DFT results

formula, functional, remark, result
"C2/c BiVO4(11-1) on I41/a AgTcO4(101), fit 2", r²SCAN+rVV10 with HSE06 band edges, -, VBO (BiVO4 relative to AgTcO4) 0.406 eV; CBO (BiVO4 relative to AgTcO4) 1.03 eV
"cubic NaF (100)/rhombohedral RbPrSe2 (10-14), coincidence cell 2", r²SCAN+rVV10 with HSE06 band edges, 4f levels left out, VBO (NaF relative to RbPrSe2) -4.65 eV; CBO (NaF relative to RbPrSe2) 1.67 eV
"tetragonal MgF2 (110)/tetragonal XeF2 (101), coincidence cell 3", r²SCAN+rVV10 with HSE06 band edges, -, VBO (MgF2 relative to XeF2) -1.73 eV; CBO (MgF2 relative to XeF2) 4.02 eV
"hexagonal PbI2 (0001) [4H polytype]/InSe (0001) (P6_3/mmc), coincidence cell 2", r²SCAN+rVV10 with HSE06 band edges, -, VBO (PbI2 relative to InSe) -0.844 eV; CBO (PbI2 relative to InSe) 0.233 eV
cubic LiCl (100)/monoclinic BiVO4 (010), r²SCAN+rVV10 with HSE06 band edges, -, VBO (LiCl relative to BiVO4) -0.0605 eV; CBO (LiCl relative to BiVO4) 4.69 eV
F-43m ZnSe(110) on Fm-3m Ba2MgWO6(110), r²SCAN+rVV10 with HSE06 band edges, -, VBO (ZnSe relative to Ba2MgWO6) 2.03 eV; CBO (ZnSe relative to Ba2MgWO6) 0.0875 eV
cubic ZnS (110)/orthorhombic BaZnOS (010), r²SCAN+rVV10 with HSE06 band edges, -, VBO (ZnS relative to BaZnOS) 0.194 eV; CBO (ZnS relative to BaZnOS) 0.220 eV
hexagonal AgCoO2 (0001)/hexagonal WS2 (0001), r²SCAN+rVV10 with HSE06 band edges, -, VBO (AgCoO2 relative to WS2) -0.270 eV; CBO (AgCoO2 relative to WS2) 1.02 eV
orthorhombic MgTi2O5 (110)/orthorhombic YScO3 (110), r²SCAN+rVV10 with HSE06 band edges, -, VBO (MgTi2O5 relative to YScO3) -0.557 eV; CBO (MgTi2O5 relative to YScO3) -2.41 eV
tetragonal LuVO4 (100)/orthorhombic Ca2GeO4 (101), r²SCAN+rVV10 with HSE06 band edges, -, VBO (LuVO4 relative to Ca2GeO4) -0.443 eV; CBO (LuVO4 relative to Ca2GeO4) -1.47 eV
rhombohedral NaTlO2 (10-14)/cubic GaAs (110), r²SCAN+rVV10 with HSE06 band edges, -, VBO (NaTlO2 relative to GaAs) -2.18 eV; CBO (NaTlO2 relative to GaAs) -1.66 eV
cubic BaF2 (111)/tetragonal CuPN2 (100), r²SCAN+rVV10 with HSE06 band edges, -, VBO (BaF2 relative to CuPN2) -3.61 eV; CBO (BaF2 relative to CuPN2) 1.94 eV